DFT results

formula  case  functional  remark  potential energy V (zero for the slab at rest with the projectile far away) [eV]
clean W(100)  one impact of a neutral 15 eV He atom, incident along the normal, on a line that passes 1.27 Å from W at the top and 1.01 Å from W 1.5 Å below the top, slab at 0 K, at the moment of the greatest force on the projectile  r2SCAN  not checked against measurements; one trajectory, not a mean  13.43
fluorinated (-111) surface of monoclinic HfO2 with 18.3 fluorine atoms per square nanometer  one impact of a neutral 50 eV Ar atom, incident along the normal, aimed at a point 0.1 Å from the middle of the widest gap between the top atoms, on a line that passes 1.73 Å from F 1.0 Å above the top and 1.85 Å from F 0.3 Å above the top, slab at 0 K, at the moment of the greatest force on the projectile  r2SCAN  not checked against measurements; one trajectory, not a mean  36.28
clean Pt(111)  one impact of a neutral 4 eV Xe atom, projectile launched 45° from the normal, aimed to miss one top-layer platinum atom by 1.69 Å and another by 0.41 Å, 0 K substrate, taken when the projectile feels the strongest force  r2SCAN  not checked against measurements; one trajectory, not a mean  1.38
bare Si(100)-p(2×2) surface with asymmetric dimers  one impact of a neutral 15 eV Ar atom, incident along the normal, aimed at a point 0.1 Å from the middle of the widest gap between the top atoms, on a line that passes 2.00 Å from Si 1.4 Å below the top and 0.10 Å from Si 2.7 Å below the top, slab at 0 K, at the moment of the greatest force on the projectile  PBEsol on r2SCAN geometries  not checked against measurements; one trajectory, not a mean  8.46